Relaxed structures from a DFT study of a Ge dangling bond (backed by two Si and one Ge) near the interface of SiO2 on relaxed Si0.5Ge0.5(001)

They can include metastable forms and reference structures, such as a clean host or a free molecule. Learned potentials proposed many of the starting structures, and made any amorphous part.

A reaction's end (FGe47H5O72Si89), relaxed in r2SCAN:
214
Lattice="11.1006 0 0 0 11.1006 0 0.0499 0.6202 30.3851" pbc="T T T"
O 10.476 5.528 0.139
H 2.533 8.535 0.119
O 10.932 0.374 0.338
O 5.35 9.208 0.442
Ge 6.634 1.202 0.54
Ge 1.629 7.389 0.533
O 3.531 10.993 0.454
Si 4.686 4.821 0.679
Si 6.613 6.308 0.747
Si 0.944 1.489 0.793
Si 9.896 10.297 0.825
Si 9.53 4.458 0.91
Si 2.687 0.344 1.827
Si 5.873 8.317 1.765
Ge 5.59 2.965 1.918
Si 2.843 5.785 1.865
Ge 0.035 8.58 1.968
Si 8.217 0.199 2.063
Ge 10.974 3.05 2.116
Si 8.193 5.657 2.323
Ge 4.225 7.199 3.243
Ge 4.104 1.61 3.295
Si 1.453 4.415 3.302
Si 6.976 9.78 3.327
Si 1.504 9.912 3.302
Ge 9.693 7.188 3.385
Ge 9.592 1.596 3.473
Si 6.92 4.182 3.547
Ge 0.026 0.143 4.708
Ge 5.51 0.105 4.656
Si 2.771 3.018 4.711
Ge 0.022 5.734 4.725
Ge 5.502 5.692 4.745
Si 2.84 8.554 4.7
Si 8.347 8.541 4.794
Si 8.31 2.94 4.93
Ge 1.419 1.587 6.1
Si 4.103 4.35 6.147
Ge 1.451 7.143 6.098
Ge 6.97 7.094 6.124
Si 4.142 9.897 6.123
Si 9.718 9.902 6.144
Ge 6.92 1.477 6.162
Si 9.722 4.365 6.162
Si 2.776 0.159 7.496
Ge 0.024 2.986 7.523
Ge 5.534 2.966 7.513
Si 2.754 5.71 7.519
Si 8.333 5.703 7.526
Ge 0.029 8.537 7.52
Ge 5.561 8.538 7.502
Si 8.334 11.223 7.534
Ge 4.123 1.56 8.911
Ge 9.698 1.557 8.897
Si 1.416 4.346 8.915
Si 6.975 4.323 8.898
Ge 4.137 7.118 8.884
Ge 9.69 7.117 8.906
Si 1.434 9.901 8.911
Si 6.971 9.88 8.909
Si 2.78 2.989 10.288
Si 8.347 2.967 10.279
Ge 5.547 5.694 10.269
Ge 11.087 5.679 10.295
Si 2.791 8.521 10.288
Si 8.311 8.524 10.282
Ge 0.019 11.255 10.305
Ge 5.569 11.256 10.295
Si 9.673 9.879 11.645
Ge 1.439 1.597 11.702
Ge 6.995 1.584 11.695
Si 4.138 4.343 11.669
Si 9.685 4.31 11.69
Ge 1.424 7.079 11.666
Ge 6.951 7.109 11.673
Si 4.161 9.881 11.665
Si 8.301 5.672 13.033
Ge 11.059 8.483 12.992
Si 2.834 11.264 13.034
Ge 5.588 3.049 13.061
Ge 11.121 3.005 13.119
Si 2.76 5.647 13.081
Ge 5.528 8.508 13.085
Si 8.356 11.242 13.061
Si 1.378 9.884 14.27
Ge 4.248 1.579 14.427
Ge 9.699 7.003 14.41
Si 7.016 9.844 14.418
Ge 9.693 1.576 14.476
Si 6.926 4.447 14.511
Ge 4.062 7.087 14.466
Si 1.443 4.319 14.571
Si 2.611 8.518 15.724
Si 8.307 3.034 15.803
Si 8.376 8.46 15.768
Ge 0.066 11.214 15.774
Ge 5.702 11.238 15.817
Si 2.814 2.861 15.899
Ge 0.039 5.741 15.966
Ge 5.499 5.834 15.96
Ge 3.734 10.249 16.863
Si 1.994 0.84 16.975
Si 10.177 9.407 16.959
Si 0.821 7.755 17.09
Si 7.125 1.56 17.157
Si 4.21 4.256 17.248
Ge 9.797 4.161 17.328
Si 6.938 7.315 17.258
H 10.787 3.089 17.805
O 8.36 0.928 18.073
O 7.607 6.201 18.232
O 6.359 8.474 18.282
H 3.918 9.865 18.323
Si 5.483 2.624 18.415
O 3.25 5.067 18.356
O 9.783 9.841 18.505
O 1.811 0.726 18.637
O 1.042 7.651 18.739
O 4.309 1.546 18.818
Si 8.775 5.461 19.064
Si 8.896 11.001 19.202
O 0.841 5.176 19.501
Si 2.871 1.538 19.559
O 2.2 2.99 19.613
Si 2.326 4.571 19.596
O 9.81 6.607 19.591
O 6.17 3.079 19.813
Si 0.31 6.677 19.806
Si 6.529 9.095 19.771
O 7.564 10.33 19.842
O 9.824 0.664 20.308
O 5.082 9.612 20.317
O 8.086 4.769 20.368
O 7.048 7.955 20.817
Si 6.647 4.203 20.856
O 5.515 5.359 20.858
O 3.142 1.017 21.049
O 2.926 4.995 21.025
O 3.857 7.406 21.063
O 0.657 7.114 21.316
Si 4.153 5.888 21.535
Si 4.292 8.887 21.542
Si 10.39 11.39 21.789
O 2.992 9.708 22.011
O 9.922 9.863 22
O 0.892 11.415 22.047
Si 2.491 11.24 22.229
O 6.776 3.482 22.284
Si 6.823 7.929 22.425
O 5.403 8.678 22.728
O 9.704 1.249 22.884
Si 0.509 6.847 22.898
O 6.845 6.41 22.962
O 4.185 5.766 23.145
O 10.968 5.405 23.238
O 7.99 8.662 23.218
Si 9.526 9.069 23.338
O 10.588 7.898 23.549
O 1.927 6.978 23.637
O 3.049 0.603 23.673
Si 6.464 3.065 23.81
O 5.072 2.269 23.951
Si 9.196 1.95 24.244
O 7.588 2.013 24.291
O 9.755 3.438 24.253
Si 3.211 6.3 24.328
Si 10.072 4.971 24.513
Si 7.126 5.924 24.489
O 9.565 9.971 24.641
Si 3.976 1.387 24.746
O 6.483 4.443 24.686
O 8.722 5.84 24.667
O 3.934 7.447 25.196
O 2.852 5.046 25.265
O 3.017 2.43 25.515
O 6.526 7.047 25.496
O 9.711 1.222 25.593
O 10.887 5.146 25.893
Si 10.099 10.786 25.885
O 4.66 11.503 25.854
O 0.607 10.633 26.031
Si 5.165 7.558 26.242
Si 3.161 3.838 26.279
O 5.205 9.093 26.773
O 4.603 3.959 26.999
Si 4.461 10.497 27.127
O 9.416 10.2 27.232
O 2.865 10.306 27.331
O 4.94 6.513 27.44
Si 1.389 10.916 27.425
O 2.109 3.875 27.481
Si 10.61 5.084 27.478
O 1.305 1.396 27.698
O 9.105 5.595 27.819
O 10.776 3.561 28.051
Si 5.167 5.045 28.057
O 6.728 4.667 28.237
O 0.571 6.093 28.186
Si 1.138 2.882 28.277
Si 10.106 9.696 28.604
O 0.567 10.17 28.606
O 5 11.102 28.558
O 10.155 8.104 28.8
Si 7.97 5.398 28.951
Si 0.158 7.069 29.416
F 4.378 8.012 29.413
O 4.436 4.979 29.504
O 7.411 6.785 29.63
H 7.404 2.317 29.68
O 1.546 2.856 29.835
O 9.279 10.345 29.827
H 4.741 8.746 29.903
O 8.586 4.452 30.135
Si 5.046 11.309 30.189

A reaction's end (FGe47H5O72Si89), relaxed in r2SCAN:
214
Lattice="11.1006 0 0 0 11.1006 0 0.0499 0.6202 30.3851" pbc="T T T"
O 10.455 5.534 0.117
O 10.915 0.412 0.342
O 5.529 9.227 0.373
Ge 6.731 1.183 0.504
Ge 1.635 7.163 0.515
O 3.746 11.069 0.584
Si 4.7 4.764 0.719
Si 6.608 6.297 0.742
Si 0.978 1.476 0.808
Si 9.924 10.28 0.793
Si 9.529 4.453 0.911
Si 5.864 8.314 1.692
Si 2.76 0.368 1.855
Ge 5.665 2.921 1.913
Si 2.861 5.668 1.939
Ge 0.13 8.582 1.918
Si 8.245 0.148 2.064
Ge 10.985 3.038 2.118
Si 8.205 5.664 2.322
Ge 4.224 7.203 3.215
Ge 4.15 1.627 3.328
Si 6.975 9.738 3.312
Si 1.555 9.917 3.297
Si 1.449 4.359 3.361
Ge 9.745 7.192 3.351
Ge 9.605 1.568 3.465
Si 6.947 4.179 3.548
Ge 0.049 0.127 4.701
Ge 0.03 5.728 4.735
Ge 5.511 5.691 4.727
Si 2.857 8.539 4.703
Ge 5.537 11.184 4.658
Si 2.8 2.997 4.754
Si 8.376 8.531 4.774
Si 8.329 2.923 4.926
Ge 1.44 1.555 6.114
Ge 1.465 7.135 6.104
Ge 6.996 7.08 6.108
Si 4.163 9.882 6.126
Si 9.735 9.891 6.138
Ge 6.937 1.464 6.163
Si 9.734 4.349 6.165
Si 4.124 4.356 6.159
Ge 0.043 2.971 7.524
Ge 5.551 2.957 7.514
Si 2.769 5.707 7.528
Si 8.343 5.687 7.526
Ge 0.041 8.527 7.522
Ge 5.588 8.523 7.496
Si 2.794 11.235 7.508
Si 8.353 11.213 7.533
Ge 9.712 1.547 8.899
Ge 4.136 1.551 8.913
Si 1.429 4.336 8.917
Si 6.986 4.312 8.903
Ge 4.156 7.113 8.888
Ge 9.699 7.106 8.905
Si 1.445 9.886 8.92
Si 6.986 9.87 8.909
Si 2.791 2.979 10.293
Si 8.358 2.956 10.283
Ge 5.557 5.683 10.274
Ge 11.095 5.668 10.296
Si 2.804 8.51 10.295
Si 8.322 8.513 10.285
Ge 0.03 11.245 10.31
Ge 5.581 11.246 10.296
Si 9.681 9.87 11.65
Ge 1.446 1.589 11.706
Ge 7.004 1.575 11.698
Si 4.146 4.335 11.674
Si 9.693 4.301 11.693
Ge 1.433 7.068 11.67
Ge 6.959 7.101 11.677
Si 4.17 9.876 11.669
Si 8.308 5.663 13.037
Ge 11.067 8.473 12.997
Si 2.84 11.257 13.039
Ge 0.025 2.996 13.124
Ge 5.596 3.04 13.066
Si 2.765 5.638 13.088
Ge 5.534 8.501 13.088
Si 8.364 11.235 13.066
Si 1.384 9.877 14.277
Ge 4.248 1.576 14.431
Ge 9.702 6.994 14.417
Si 7.018 9.839 14.421
Ge 9.696 1.57 14.484
Si 6.931 4.441 14.519
Ge 4.066 7.083 14.471
Si 1.445 4.313 14.577
Si 2.615 8.512 15.733
Si 8.31 3.029 15.814
Si 8.374 8.452 15.771
Ge 0.07 11.206 15.781
Ge 5.699 11.233 15.816
Si 2.813 2.857 15.905
Ge 0.042 5.734 15.977
Ge 5.501 5.829 15.966
Ge 3.736 10.246 16.871
Si 1.996 0.836 16.983
Si 10.177 9.395 16.957
Si 0.825 7.75 17.099
Si 7.114 1.554 17.156
Ge 9.802 4.155 17.342
Si 4.204 4.256 17.255
Si 6.937 7.311 17.267
H 10.791 3.084 17.823
O 8.343 0.903 18.065
O 7.615 6.197 18.234
O 6.353 8.458 18.303
H 3.926 9.866 18.332
Si 5.479 2.629 18.417
O 3.252 5.068 18.372
O 9.77 9.818 18.503
O 1.814 0.727 18.645
O 4.31 1.553 18.841
O 1.045 7.657 18.75
Si 8.781 5.465 19.075
Si 8.885 10.982 19.194
O 0.847 5.191 19.531
Si 2.866 1.544 19.57
O 2.191 2.994 19.62
Si 2.328 4.575 19.614
O 9.813 6.615 19.6
O 6.17 3.11 19.805
Si 0.312 6.691 19.825
Si 6.52 9.082 19.791
O 7.561 10.313 19.853
O 9.825 0.658 20.279
O 5.074 9.605 20.335
O 8.086 4.789 20.384
O 7.027 7.945 20.849
Si 6.645 4.22 20.861
O 5.513 5.375 20.896
O 2.932 4.986 21.047
O 3.127 1.025 21.063
O 3.842 7.407 21.096
O 0.647 7.141 21.335
Si 4.145 5.891 21.569
Si 4.279 8.891 21.564
Si 10.376 11.379 21.763
O 2.983 9.719 22.03
O 9.891 9.854 21.966
O 0.873 11.401 22.046
Si 2.473 11.247 22.24
O 6.777 3.486 22.281
Si 6.799 7.929 22.457
O 9.68 1.244 22.843
O 5.384 8.689 22.758
Si 0.502 6.89 22.922
O 6.798 6.421 23.023
O 4.16 5.777 23.183
O 7.978 8.653 23.239
O 10.961 5.449 23.265
Si 9.506 9.093 23.328
O 10.589 7.948 23.576
O 3.019 0.625 23.686
O 1.924 7.035 23.656
Si 6.451 3.055 23.798
O 5.035 2.301 23.918
O 9.618 3.477 24.1
Si 9.15 1.959 24.184
O 7.539 1.955 24.257
Si 3.171 6.299 24.359
Si 10.02 4.965 24.486
Si 7.105 5.915 24.537
O 9.524 10.053 24.589
Si 3.972 1.404 24.741
O 6.508 4.412 24.702
O 8.709 5.883 24.694
O 2.716 5.025 25.228
O 3.903 7.374 25.31
O 9.708 1.294 25.553
O 3.038 2.433 25.556
O 6.481 6.979 25.594
Si 10.081 10.849 25.836
O 4.696 11.525 25.824
O 10.821 4.979 25.881
O 0.592 10.695 25.938
Si 3.104 3.868 26.276
Si 5.146 7.563 26.331
O 5.208 9.122 26.774
O 4.541 4.145 26.96
Si 4.47 10.535 27.107
O 9.394 10.23 27.172
O 2.868 10.329 27.239
Si 1.38 10.898 27.343
O 2.069 3.846 27.489
Si 10.546 4.991 27.464
O 1.267 1.352 27.727
O 4.937 6.662 27.659
O 9.046 5.516 27.796
O 10.746 3.502 28.104
Si 5.109 5.117 28.117
O 0.501 6.046 28.114
Si 1.121 2.841 28.299
O 6.654 4.668 28.29
O 0.558 10.046 28.443
Si 10.084 9.668 28.524
O 4.977 11.158 28.534
O 10.097 8.072 28.745
Si 7.935 5.374 28.961
Si 0.105 7.03 29.335
O 4.36 4.965 29.546
O 7.415 6.779 29.629
H 7.571 2.333 29.706
O 1.579 2.831 29.842
O 9.33 10.347 29.776
O 8.58 4.447 30.142
F 3.094 8.648 30.247
Si 5.153 11.295 30.167
H 2.181 10.475 30.314
H 1.486 10.722 30.317

A reaction's end (FGe47H5O72Si89), relaxed in r2SCAN:
214
Lattice="11.1006 0 0 0 11.1006 0 0.0499 0.6202 30.3851" pbc="T T T"
O 10.502 5.482 0.127
O 5.657 9.084 0.263
O 11.011 0.321 0.356
Ge 6.716 1.164 0.505
Ge 1.658 7.288 0.506
Si 4.722 4.768 0.725
Si 1.081 1.392 0.76
Si 6.665 6.253 0.774
Si 9.947 10.262 0.803
Si 9.58 4.384 0.893
O 3.929 10.752 0.915
Si 5.932 8.287 1.688
Si 2.809 0.307 1.938
Ge 5.649 2.904 1.924
Si 2.885 5.743 1.9
Ge 0.113 8.569 1.953
Si 8.274 0.166 2.055
Ge 11.07 2.974 2.072
Si 8.264 5.591 2.325
Ge 4.253 7.229 3.215
Si 1.472 4.384 3.312
Si 6.996 9.756 3.3
Si 1.53 9.912 3.344
Ge 4.151 1.637 3.373
Ge 9.744 7.164 3.364
Ge 9.641 1.579 3.455
Si 6.953 4.159 3.554
Ge 0.042 0.134 4.729
Ge 0.052 5.715 4.73
Ge 5.53 5.698 4.722
Si 2.871 8.54 4.715
Ge 5.557 11.187 4.668
Si 2.804 3.036 4.752
Si 8.383 8.531 4.768
Si 8.352 2.918 4.925
Ge 1.451 1.575 6.112
Ge 1.482 7.125 6.106
Ge 7.009 7.084 6.109
Si 4.178 9.886 6.132
Si 9.739 9.885 6.149
Ge 6.963 1.46 6.168
Si 9.751 4.348 6.166
Si 4.141 4.369 6.162
Ge 0.054 2.974 7.534
Ge 5.571 2.96 7.51
Si 2.786 5.71 7.539
Si 8.36 5.691 7.525
Ge 0.056 8.523 7.522
Ge 5.599 8.524 7.502
Si 2.809 11.248 7.505
Si 8.364 11.207 7.548
Ge 9.726 1.547 8.907
Ge 4.153 1.557 8.913
Si 1.443 4.338 8.925
Si 7.002 4.316 8.903
Ge 4.17 7.117 8.897
Ge 9.714 7.107 8.91
Si 1.46 9.892 8.916
Si 6.996 9.869 8.92
Si 2.808 2.981 10.297
Si 8.372 2.959 10.286
Ge 5.573 5.685 10.278
Ge 11.11 5.671 10.302
Si 2.817 8.518 10.298
Si 8.337 8.514 10.292
Ge 0.046 11.246 10.314
Ge 5.593 11.251 10.301
Ge 1.462 1.591 11.711
Ge 7.017 1.579 11.702
Si 4.161 4.337 11.679
Si 9.707 4.304 11.699
Ge 1.447 7.074 11.673
Ge 6.975 7.102 11.684
Si 4.183 9.881 11.675
Si 9.696 9.872 11.654
Si 8.322 5.665 13.046
Ge 11.082 8.478 13.002
Si 2.855 11.261 13.046
Ge 0.041 2.999 13.128
Ge 5.61 3.043 13.071
Si 2.779 5.642 13.09
Ge 5.549 8.504 13.092
Si 8.379 11.239 13.069
Si 1.398 9.881 14.283
Ge 4.264 1.58 14.439
Ge 9.719 6.999 14.422
Si 7.034 9.843 14.425
Ge 9.711 1.574 14.489
Si 6.944 4.442 14.526
Ge 4.078 7.087 14.473
Si 1.46 4.317 14.581
Si 2.629 8.516 15.738
Si 8.325 3.03 15.821
Si 8.393 8.459 15.774
Ge 0.086 11.212 15.788
Ge 5.716 11.235 15.823
Si 2.829 2.861 15.912
Ge 0.058 5.738 15.981
Ge 5.511 5.832 15.969
Ge 3.751 10.249 16.876
Si 2.012 0.84 16.992
Si 10.193 9.403 16.967
Si 0.84 7.755 17.105
Si 7.128 1.556 17.167
Ge 9.814 4.161 17.347
Si 4.215 4.263 17.264
Si 6.949 7.317 17.26
H 10.803 3.092 17.832
O 8.35 0.909 18.088
O 7.623 6.205 18.231
O 6.366 8.472 18.288
H 3.939 9.869 18.336
Si 5.493 2.635 18.424
O 3.255 5.067 18.379
O 9.795 9.834 18.513
O 1.83 0.728 18.654
O 4.32 1.564 18.848
O 1.061 7.66 18.755
Si 8.791 5.476 19.073
Si 8.902 10.987 19.213
O 0.85 5.196 19.541
Si 2.878 1.549 19.581
O 2.192 2.995 19.63
Si 2.33 4.576 19.622
O 9.821 6.629 19.593
O 6.196 3.106 19.809
Si 0.319 6.7 19.829
Si 6.532 9.079 19.782
O 7.584 10.299 19.867
O 9.836 0.667 20.303
O 5.088 9.607 20.327
O 8.096 4.803 20.384
O 7.021 7.918 20.823
Si 6.66 4.224 20.863
O 5.514 5.366 20.889
O 3.149 1.032 21.074
O 2.933 4.988 21.054
O 3.85 7.407 21.079
O 0.642 7.156 21.34
Si 4.151 5.893 21.564
Si 4.292 8.888 21.553
Si 10.4 11.396 21.785
O 3 9.718 22.023
O 9.913 9.873 21.99
O 0.9 11.411 22.056
Si 2.499 11.248 22.25
O 6.803 3.495 22.284
Si 6.806 7.902 22.432
O 5.399 8.674 22.743
O 9.723 1.266 22.873
Si 0.504 6.902 22.927
O 6.804 6.401 23.013
O 4.174 5.79 23.178
O 7.998 8.616 23.193
O 10.95 5.464 23.26
Si 9.507 9.093 23.332
O 10.612 7.971 23.598
O 3.057 0.605 23.698
O 1.932 7.031 23.651
Si 6.473 3.058 23.797
O 5.067 2.285 23.906
Si 9.184 1.962 24.223
O 9.686 3.471 24.191
O 7.573 1.977 24.264
Si 3.182 6.305 24.354
Si 10.041 4.986 24.509
Si 7.106 5.913 24.534
O 9.439 10.039 24.602
Si 4.009 1.399 24.746
O 6.504 4.413 24.705
O 8.707 5.875 24.699
O 2.741 5.025 25.219
O 3.906 7.382 25.309
O 3.072 2.437 25.544
O 9.698 1.261 25.589
O 6.483 6.988 25.581
Si 10.043 10.804 25.848
O 10.862 5.079 25.891
O 0.548 10.606 25.918
O 4.743 11.55 25.854
Si 3.127 3.87 26.267
Si 5.15 7.571 26.326
O 5.2 9.127 26.782
O 4.557 4.15 26.965
O 2.848 10.344 27.133
Si 4.457 10.541 27.11
O 9.367 10.183 27.189
Si 1.351 10.897 27.305
O 2.076 3.837 27.465
Si 10.588 5.056 27.474
O 1.138 1.373 27.569
O 4.948 6.671 27.657
O 9.083 5.568 27.805
O 10.756 3.558 28.099
Si 5.139 5.124 28.111
O 0.549 6.096 28.142
Si 1.103 2.829 28.242
O 6.689 4.686 28.262
O 0.555 10.019 28.423
Si 10.078 9.649 28.54
O 4.912 11.112 28.586
O 10.093 8.065 28.823
Si 7.968 5.378 28.957
Si 0.132 7.042 29.39
O 4.404 4.97 29.547
O 7.441 6.768 29.648
F 2.317 11.233 29.551
H 7.507 2.325 29.679
O 1.602 2.759 29.773
H 2.257 10.337 29.837
O 9.337 10.358 29.785
O 8.602 4.423 30.123
Si 5.194 11.192 30.217
H 2.764 8.903 30.343

A reaction's end (FGe47H5O72Si89), relaxed in r2SCAN:
214
Lattice="11.1006 0 0 0 11.1006 0 0.0499 0.6202 30.3851" pbc="T T T"
O 10.368 5.624 0.173
O 10.943 0.363 0.327
O 5.445 9.233 0.421
Ge 6.646 1.174 0.522
Ge 1.59 7.231 0.537
O 3.562 11.008 0.454
Si 4.678 4.789 0.713
Si 6.598 6.303 0.744
Si 0.952 1.477 0.793
Si 9.919 10.274 0.812
Si 9.504 4.47 0.935
Si 5.854 8.315 1.711
Si 2.713 0.337 1.816
Ge 5.622 2.936 1.918
Si 2.85 5.715 1.927
Si 8.223 0.165 2.049
Ge 0.083 8.582 1.96
Ge 10.974 3.047 2.108
Si 8.166 5.657 2.346
Ge 4.226 7.203 3.233
Ge 4.12 1.596 3.298
Si 1.445 4.371 3.342
Si 6.977 9.744 3.314
Si 1.537 9.911 3.303
Ge 9.714 7.178 3.375
Ge 9.59 1.578 3.457
Si 6.912 4.171 3.565
Ge 0.033 0.134 4.698
Si 2.785 2.988 4.731
Ge 0.024 5.721 4.737
Ge 5.493 5.688 4.748
Si 2.851 8.543 4.708
Ge 5.527 11.184 4.65
Si 8.361 8.531 4.787
Si 8.316 2.922 4.928
Ge 1.426 1.561 6.109
Ge 1.457 7.133 6.103
Ge 6.982 7.081 6.119
Si 4.157 9.886 6.127
Si 9.727 9.892 6.141
Ge 6.926 1.46 6.162
Si 4.106 4.341 6.157
Si 9.724 4.347 6.167
Ge 0.034 2.972 7.527
Ge 5.544 2.955 7.515
Si 2.758 5.7 7.527
Si 8.338 5.689 7.529
Ge 0.036 8.528 7.522
Ge 5.577 8.526 7.504
Si 2.787 11.242 7.504
Si 8.344 11.212 7.535
Ge 4.131 1.55 8.915
Ge 9.706 1.545 8.901
Si 1.422 4.335 8.921
Si 6.982 4.311 8.904
Ge 4.148 7.108 8.887
Ge 9.696 7.107 8.908
Si 1.443 9.887 8.919
Si 6.982 9.87 8.914
Si 2.79 2.98 10.294
Si 8.356 2.956 10.285
Ge 5.556 5.684 10.274
Ge 11.093 5.67 10.3
Si 2.801 8.509 10.295
Si 8.322 8.514 10.288
Ge 0.028 11.245 10.31
Ge 5.579 11.247 10.299
Ge 1.447 1.588 11.708
Ge 7.004 1.575 11.701
Si 4.148 4.334 11.676
Si 9.694 4.301 11.696
Ge 1.434 7.069 11.673
Ge 6.96 7.1 11.679
Si 4.171 9.873 11.67
Si 9.683 9.87 11.652
Si 8.311 5.664 13.039
Ge 11.07 8.475 13
Si 2.844 11.257 13.04
Ge 0.03 2.998 13.126
Ge 5.599 3.042 13.069
Si 2.771 5.639 13.089
Ge 5.538 8.502 13.091
Si 8.367 11.236 13.068
Si 1.39 9.878 14.278
Ge 4.256 1.574 14.434
Ge 9.707 6.995 14.418
Si 7.024 9.839 14.424
Ge 9.703 1.57 14.485
Si 6.938 4.442 14.521
Ge 4.073 7.082 14.474
Si 1.454 4.312 14.578
Si 2.624 8.514 15.733
Si 8.321 3.031 15.815
Si 8.384 8.454 15.774
Ge 0.079 11.209 15.783
Ge 5.71 11.235 15.823
Si 2.826 2.858 15.908
Ge 0.052 5.736 15.974
Ge 5.513 5.832 15.97
Ge 3.746 10.246 16.875
Si 2.006 0.838 16.985
Si 10.188 9.396 16.959
Si 0.835 7.751 17.099
Si 7.132 1.556 17.163
Ge 9.816 4.157 17.339
Si 4.221 4.256 17.257
Si 6.952 7.312 17.274
H 10.807 3.085 17.817
O 8.366 0.911 18.07
O 7.632 6.197 18.238
O 6.375 8.459 18.314
H 3.934 9.862 18.335
Si 5.497 2.628 18.426
O 3.265 5.072 18.366
O 9.786 9.82 18.505
O 1.824 0.732 18.648
O 1.058 7.656 18.748
O 4.324 1.55 18.834
Si 8.801 5.463 19.074
Si 8.906 10.988 19.199
O 0.863 5.191 19.534
Si 2.883 1.546 19.569
O 2.214 2.999 19.623
Si 2.347 4.58 19.612
O 9.83 6.613 19.605
O 6.184 3.092 19.822
Si 0.329 6.692 19.827
Si 6.544 9.089 19.799
O 7.58 10.324 19.857
O 9.851 0.655 20.287
O 5.097 9.611 20.341
O 8.11 4.775 20.378
Si 6.673 4.207 20.868
O 5.543 5.364 20.898
O 7.06 7.96 20.862
O 2.957 4.999 21.039
O 3.15 1.026 21.06
O 3.886 7.41 21.115
O 0.673 7.147 21.334
Si 4.178 5.886 21.571
Si 4.311 8.899 21.577
Si 10.403 11.384 21.772
O 3.012 9.723 22.039
O 9.913 9.864 21.993
O 0.901 11.402 22.052
Si 2.501 11.253 22.244
O 6.823 3.485 22.294
Si 6.831 7.945 22.47
O 9.711 1.257 22.849
O 5.421 8.713 22.769
Si 0.55 6.904 22.923
O 6.813 6.434 23.027
O 4.186 5.747 23.182
O 11.033 5.457 23.283
O 8.014 8.654 23.263
Si 9.542 9.096 23.354
O 1.981 7.068 23.641
O 10.63 7.952 23.582
O 3.05 0.641 23.684
Si 6.499 3.061 23.814
O 5.09 2.295 23.93
O 9.705 3.48 24.13
Si 9.212 1.969 24.203
O 7.602 1.982 24.291
Si 3.212 6.31 24.351
Si 10.077 4.981 24.495
Si 7.147 5.924 24.534
O 9.571 10.037 24.631
Si 4 1.421 24.742
O 6.545 4.424 24.71
O 8.752 5.885 24.659
O 2.72 5.064 25.24
O 3.982 7.373 25.281
O 3.063 2.469 25.53
O 9.791 1.29 25.555
O 6.551 6.992 25.602
O 4.705 11.539 25.835
O 10.846 5.037 25.909
Si 10.139 10.846 25.867
O 0.641 10.646 26.009
Si 3.111 3.893 26.271
Si 5.205 7.57 26.323
O 5.249 9.131 26.761
O 4.547 4.167 26.957
Si 4.503 10.536 27.109
O 9.453 10.276 27.222
O 2.91 10.318 27.277
H 2.166 7.42 27.422
Si 1.429 10.897 27.408
O 2.073 3.864 27.482
Si 10.531 4.958 27.483
O 1.353 1.368 27.709
O 4.997 6.674 27.654
O 9.028 5.483 27.797
H 2.449 8.019 27.755
O 10.733 3.44 28.047
Si 5.116 5.127 28.121
O 0.477 5.944 28.233
Si 1.131 2.844 28.282
O 6.644 4.641 28.328
O 5.019 11.149 28.534
Si 10.144 9.689 28.562
O 0.613 10.131 28.58
O 10.175 8.083 28.667
Si 7.931 5.354 28.978
Si 0.094 7.023 29.37
O 4.338 4.998 29.538
O 7.422 6.766 29.64
H 7.451 2.313 29.692
O 1.544 2.854 29.837
O 9.33 10.286 29.818
O 8.589 4.431 30.155
Si 5.06 11.278 30.173
F 2.898 8.912 30.279
